Simulation summary

crystal	symmetry	method	volume [Å³ per atom]
SnSi5	Imm2, #44	GGA-PBEsol	22